Computed values

Task: estimate the r2SCAN+rVV10 result for Te₂W (P-6m2).
Answer: electron mass (in the ab plane) 0.46 m_e and electron mass (along c) 0.66 m_e

Q: What does r2SCAN+U+rVV10 give for Cs3FeCl5 (I4/mcm)?
A: The electron mass (along c) is 12 m_e.